Compound; Symmetry; System; Theory; Calculated energy gap [eV]
Al6NiRhCo4; Imm2, #44; +1% uniaxial strain along [001], other dimensions held; HSE; 0.00
TlZnAgPd; F-43m, #216; -; optB86b-vdW; 0.00
CaCd3O4; Cmmm, #65; -; LAK; 1.03
LaCaSe2; P4/mmm, #123; +0.75% biaxial strain in the (001) plane; HSE; 0.00
Nb3TeS5; P31m, #157; -; HSE06+D3(BJ); 0.00
Mg5La; F-43m, #216; -; r2SCAN+SOC; 0.00
AlIn5P4Sb2; Pm, #6; -; HSE; 0.41
ordered Cd0.125Hg0.875Te; R3m, #160; -; r²SCAN; 0.00
TiTa2Ge3C6; P3m1, #156; on the lattice of Ta2TiSi3C6; PBEsol+DMFT; 0.00
ordered CaNbSn0.5Ge0.5; Cmcm, #63; -0.5% uniaxial strain along [010]; HSE; 0.00
ordered Sc0.75Al0.25N; P2/m, #10; +1.5% biaxial strain in the (100) plane, other dimensions held; r²SCAN; 0.65
IrCr2; Fd-3m, #227; +1% biaxial strain in the (001) plane; optB86b-vdW; 0.00